{"formula": "dangling bond of a carbon antisite (top-layer silicon site, bonded to three carbon atoms) near the polar-face 4H-SiC–SiO2 interface of model 4", "case": "4H-SiC(0001) Si-face/SiO2, interface no. 1, 1.1 Å on the semiconductor side", "xc": "HSE06 hybrid DFT", "remark": "one site in one model; this method failed its lab check", "transition level above valence band of 4H-SiC (+1/0) [eV]": 1.48, "transition level below conduction band of 4H-SiC (+1/0) [eV]": 1.66, "transition level above valence band of amorphous SiO2 (+1/0) [eV]": 4.00, "transition level below conduction band of amorphous SiO2 (+1/0) [eV]": 3.48}